Computed values

When K2Sb2SeS3 (space group P1) is calculated with r²SCAN+rVV10, the occupied Se 4p band centre relative to the VBM is -1.91 eV, the S 3p orbital occupancy per atom is 4.8 and the occupied S 3p band centre relative to the VBM is -2.21 eV. We ran r²SCAN+rVV10 on K2SbCl5 (space group P21/c) and found that its occupied Cl 3p band centre relative to the VBM is -1.82 eV. When InMnLaSe3 (space group Cmcm) is calculated with r²SCAN+rVV10, the occupied In 5s band centre relative to the VBM is -2.94 eV, the In 5p orbital occupancy per atom is 1.0, the Se 4p orbital occupancy per atom is 4.7 and the occupied Se 4p band centre relative to the VBM is -2.37 eV. When Cs3Gd2Br9 (space group R-3c) is calculated with r²SCAN+rVV10, the occupied Br 4p band centre relative to the VBM is -1.14 eV. We ran r²SCAN+rVV10 on FrCmTe2 (space group R-3m) and found that its occupied Te 5p band centre relative to the VBM is -1.49 eV. When K3GaCl6 (space group Cmc21) is calculated with r²SCAN+rVV10, the occupied Cl 3p band centre relative to the VBM is -2.01 eV. When TlCoVS3 (space group P21/m) is calculated with r2SCAN, the occupied V 3d band centre relative to the VBM is -2.10 eV, the S 3p orbital occupancy per atom is 4.7 and the occupied S 3p band centre relative to the VBM is -3.63 eV. When K2GaI5 (space group I4mm) is calculated with r²SCAN+rVV10, the occupied I 5p band centre relative to the VBM is -1.64 eV. We ran r²SCAN+rVV10 on OsTl2KCl8 (space group P2/m) and found that its occupied Os 5d band centre relative to the VBM is -4.15 eV, its Cl 3p orbital occupancy per atom is 5.4 and its occupied Cl 3p band centre relative to the VBM is -2.87 eV. When PuNaRb2Cl6 (space group P21/c) is calculated with r²SCAN+U, the occupied Cl 3p band centre relative to the VBM is -2.66 eV. We ran r²SCAN+U on CsBa2NpI8 (space group P2/m) and found that its occupied Np 5f band centre relative to the VBM is -0.51 eV, its I 5p orbital occupancy per atom is 5.6 and its occupied I 5p band centre relative to the VBM is -1.36 eV. When ZrCdK2Se4 (space group P2/m) is calculated with r²SCAN+rVV10, the occupied Se 4p band centre relative to the VBM is -2.24 eV. We ran r²SCAN+U on InCeRb2Br6 (space group P21/c) and found that its occupied In 5s band centre relative to the VBM is -2.43 eV, its In 5p orbital occupancy per atom is 0.8, its Br 4p orbital occupancy per atom is 5.5 and its occupied Br 4p band centre relative to the VBM is -2.29 eV. We ran r2SCAN on Cu2CeLi2S4 (space group C2/m) and found that its occupied S 3p band centre relative to the VBM is -3.11 eV. When Sn3Ba2S8 (space group C2/m) is calculated with r²SCAN+rVV10, the occupied S 3p band centre relative to the VBM is -1.78 eV. We ran r²SCAN+rVV10 on Pa2K2Se5 (space group Cmce) and found that its occupied Se 4p band centre relative to the VBM is -3.37 eV.